Compound & Space group & Case & Method & Result \\
\hline
cubic CuMgCa₄ & F-43m, cubic & (111) face, terminated at a different atomic plane & r²SCAN & γ_surf 0.63 J m⁻² \\
cubic SnFeRu₂ & Fm-3m, cubic & (110) face & r2SCAN+rVV10 & γ_surf 2.35 J m⁻² \\
tetragonal SiS2 & I-42d & - & G0W0@r2SCAN & computed minimum direct gap minus fundamental gap from G0W0 with spin-orbit coupling 0.13 eV \\
orthorhombic Ti₂Ge₃ & Immm, orthorhombic & - & r²SCAN & modulus of rigidity (G) 74 GPa; Young's modulus E 185 GPa \\
Y3ZnSi2 & Pnma & - & r²SCAN & cell volume per atom 22.7 A^3/atom \\
tetragonal Mo₈PaTbNa₈O₃₂ & I-4, tetragonal & (001) face & r²SCAN & γ_surf 0.47 J m⁻² \\
tetragonal HgAg₂SiSe₄ & I-4, tetragonal & - & r2SCAN+rVV10 & heat of formation -0.30 eV per atom \\
Ba2Sn & Pnma & - & r2SCAN+rVV10 & heat of formation -0.79 eV per atom \\
monoclinic Sn₂Mg₂As₃P & C2, monoclinic & H interstitial & r2SCAN+rVV10 & lattice volume expansion due to a single hydrogen interstitial 10.9 Å^3 \\
La2Fe2P2N & C2/m & - & r²SCAN & lowest E_f (antisite pair) 5.27 eV \\
rhombohedral sodium indate & R-3m, rhombohedral & (10-14) face & band alignment in G0W0 (on r2SCAN's bands) & G₀W₀ ionisation potential (IP) 6.78 eV; G0W0 electron affinity of the most stable surface 2.48 eV \\
monoclinic Al₂Cu₂TeS₃ & C2, monoclinic & - & the study of doping limits (r2SCAN, against HSE06's band edges) & n-type doping limit below the CBM 1.03 eV; p-type pinning energy relative to the VBM 0.19 eV; lower of the two doping limits, each measured into the gap from its band edge 0.19 eV \\